{"formula": "CsKYb2P2", "sg": "P4mm", "xc": "r2SCAN+rVV10", "remark": "may be too low, without LO-TO splitting", "max. phonon frequency [cm⁻¹]": 241}